Calculated properties

According to MACE-MPA-0 (machine-learned potential), YLuCo2C2 in No. 69 has an ω_max(Γ) of the simulation cell of 928.9 cm^-1 and an energy of mixing ΔE_mix (reference states: YCoC and LuCoC, both in space group P42/mmc) of 5.689 meV/atom.
According to HSE06, Cd5STe4 in No. 44 has an ω_max(Γ) of the simulation cell of 258.3 cm^-1.
At the PET-OMat-S (machine-learned potential) level, HfV2Al4 in No. 139 shows an ω_max(Γ) of the simulation cell of 400.1 cm^-1.
According to PET-OMat-S (machine-learned potential), Sr3Ca5As4 in No. 5 has an ω_max(Γ) of the simulation cell of 210.5 cm^-1 and an energy of mixing ΔE_mix (reference states: Sr2As and Ca2As, both in space group I4/mmm) of 39.62 meV/atom.
At the MACE-MPA-0 (machine-learned potential) level, TiMnAu4 in Cmmm shows an ω_max(Γ) of the simulation cell of 229.8 cm^-1 and an energy of mixing ΔE_mix (reference states: MnAu2 and TiAu2, both in space group I4/mmm) of -15.36 meV/atom.
According to LDA, AlInO2 in I4mm has an ω_max(Γ) of the simulation cell of 706.5 cm^-1 and an energy of mixing ΔE_mix (reference states: InO and AlO, both in space group I4/mmm) of -41.70 meV/atom.
At the r2SCAN level, In2Ga2As3Sb in No. 35 shows an ω_max(Γ) of the simulation cell of 232.0 cm^-1.
According to r2SCAN, RbAsCl2F2 in No. 5 has an ω_max(Γ) of the simulation cell of 667.8 cm^-1.
At the GAM level, Cd4Se3S in No. 38 shows an ω_max(Γ) of the simulation cell of 231.7 cm^-1 and an energy of mixing ΔE_mix (reference states: CdS and CdSe, both in space group P42/mnm) of 7.057 meV/atom.
According to HSE06, Ca3Al2GaSi2TaO14 in C2 has an ω_max(Γ) of the simulation cell of 1008 cm^-1 and an energy of mixing ΔE_mix (reference states: Ca3Ga3Si2TaO14 and Ca3Al3Si2TaO14, both in space group P321) of 0.459 meV/atom.
At the MACE-MPA-0 (machine-learned potential) level, Ag2MnSbS4 in I-42m shows an ω_max(Γ) of the simulation cell of 254.5 cm^-1.
According to HSE06, TaV3Pt4Al4 in No. 215 has an ω_max(Γ) of the simulation cell of 361.8 cm^-1 and an energy of mixing ΔE_mix (reference states: TaPtAl and VPtAl, both in space group F-43m) of 12.62 meV/atom.
According to r2SCAN+D3(BJ), CsKAuBi in No. 40 has an ω_max(Γ) of the simulation cell of 150.0 cm^-1 and an energy of mixing ΔE_mix (reference states: Cs2AuBi and K2AuBi, both in space group Cmcm) of 18.46 meV/atom.
According to vdW-DF3-opt2, K4H3Br in No. 47 has an ω_max(Γ) of the simulation cell of 688.9 cm^-1.
According to LDA, La2TeSeCl2 in No. 25 has an ω_max(Γ) of the simulation cell of 217.3 cm^-1.
At the r2SCAN level, MgCd2Hg2O5 in No. 1 shows an ω_max(Γ) of the simulation cell of 520.3 cm^-1.
At the rVV10 level, Ag2S in C2/m shows an ω_max(Γ) of the simulation cell of 241.5 cm^-1.
At the MACE-MPA-0 (machine-learned potential) level, Mn2AlIn in No. 123 (remark: doubtful: it relaxed to a cell whose proportions differ from the given one's by over 8%) shows an ω_max(Γ) of the simulation cell of 263.2 cm^-1 and an energy of mixing ΔE_mix (reference states: MnAl and MnIn, both in space group P4/mmm) of 74.24 meV/atom.
At the PBEsol level, rhombohedral NiF3 in R-3c shows an ω_max(Γ) of the simulation cell of 560.2 cm^-1 and a highest spin moment of any atom of 0.799 μ_B.
At the r2SCAN level, Ba2SrCaO8 in No. 71 shows an ω_max(Γ) of the simulation cell of 931.1 cm^-1.
According to PBE0-1/3, Zn3Cd2S2Te3 in No. 8 has an ω_max(Γ) of the simulation cell of 299.2 cm^-1.
According to PBEsol, NaLi3O2 in No. 224 has an ω_max(Γ) of the simulation cell of 574.8 cm^-1, a Voigt–Reuss–Hill shear modulus of 15.06 GPa, a VRH-averaged elastic modulus E of 42.18 GPa and an isotropic Poisson ratio (VRH) of 0.401.
According to r2SCAN, ScPdAs in No. 62 has an ω_max(Γ) of the simulation cell of 267.6 cm^-1.
According to rVV10, GeO2 in No. 36 has an ω_max(Γ) of the simulation cell of 641.6 cm^-1.
At the PBEsol level, ZnSnO2 in No. 107 shows an ω_max(Γ) of the simulation cell of 604.1 cm^-1.
At the r2SCAN level, RbKTl2Au4Te4 in C2/m shows an ω_max(Γ) of the simulation cell of 148.9 cm^-1 and an energy of mixing ΔE_mix (reference states: KTlAu2Te2 and RbTlAu2Te2, both in space group P-3m1) of 1.561 meV/atom.
At the rVV10 level, PtGa2S4 in No. 12 shows an ω_max(Γ) of the simulation cell of 348.3 cm^-1.
According to r2SCAN, Cs2GeS3 in No. 12 has an ω_max(Γ) of the simulation cell of 429.5 cm^-1.
At the r2SCAN level, BeGeAs2 in I-42d shows an ω_max(Γ) of the simulation cell of 542.5 cm^-1.
According to r2SCAN, In4Ga2AsP3Sb2 in No. 1 has an ω_max(Γ) of the simulation cell of 344.7 cm^-1 and an energy of mixing ΔE_mix (reference states: In2GaAs2Sb and In2GaP2Sb, both in space group Cm) of -1.718 meV/atom.
At the r2SCAN level, Cd2Hg4Se3S3 in No. 1 shows an ω_max(Γ) of the simulation cell of 274.0 cm^-1 and an energy of mixing ΔE_mix (reference states: CdHg2S3 and CdHg2Se3, both in space group Cmc21) of -0.854 meV/atom.
At the r2SCAN+D3(BJ) level, Pt3S4TeSe in No. 8 shows an ω_max(Γ) of the simulation cell of 339.5 cm^-1 and an energy of mixing ΔE_mix (reference states: Pt3S4Te2 and Pt3S4Se2, both in space group C2/m) of 2.724 meV/atom.